Simulation summary

Crystal  Symmetry  Functional  Remark  Pugh ratio (K/G)  v_l [km s⁻¹]  Shear-wave speed c_s [km s⁻¹]  Mean sound speed [km s⁻¹]  Debye temperature [K]  Lower limit of lattice thermal conductivity [W m⁻¹ K⁻¹]
Sc3ZrPd2  P4/mmm  r²SCAN  metallic, and in good metals electrons carry most of the heat  2.54  4.86  2.47  2.77  305  0.75